Simulation summary

Compound	Space group	Case	Theory	Result
CdZrSi₂O₇	C2	-1.5% uniaxial deformation along [100]	MACE-MPA-0 (machine-learned potential)	energy relative to the unstrained cell 1.430 meV/atom; uniaxial stress, positive in tension -2.376 GPa
Co₃RuNi₄Si₄	P1̄	under biaxial strain of +2% in the (100) plane, other dimensions fixed	MACE-MPA-0 (machine-learned potential)	energy relative to the unstrained cell 11.97 meV/atom; mean in-plane stress, positive in tension 8.073 GPa